r2SCAN on HSE06 geometries gives substitutional N on the O site (N_O) in monoclinic HfO2 (charge +2, spin 1/2, on the O site with 3 Hf at a mean 2.08 Å, about C1 symmetry, nucleus: Hf with 6 O at 2.05 to 2.23 Å and 1 N at 2.24 Å, 2.24 Å from the atom with the most spin) (remark: the isotropic part lacks core polarization) an isotropic hyperfine coupling constant of ¹⁷⁷Hf of -18.2 MHz and a dipolar ¹⁷⁷Hf hyperfine coupling constant T (A∥ = a_iso + 2T) of -0.92 MHz.